First-principles data

With HSE06@PBE, we obtain for a two-dimensional (2D) nanosheet of S4 Sn1 Zr1 (uniaxially strained in-plane by +1.6%, normal to a shortest lattice vector) a calculated smallest direct gap of 1.801 eV.
With MACE-MPA-0 (machine-learned potential), we obtain for ZrVN2 [R-3m] an energy of formation of -1.30 eV/atom.